First-principles data

crystal & symmetry & system & functional & result \\
\hline
TiPt2Ni & I-4m2 & - & N12 & density of states within about 0.2 eV of the Fermi energy 0.710 states/eV per atom; average Fermi velocity 2.599 10⁵ m/s \\
ZrZnCu4 & F-43m & on the lattice of ZrAuCu4 & DFT-HSE06 & density of states within about 0.2 eV of the Fermi energy 0.188 states/eV per atom \\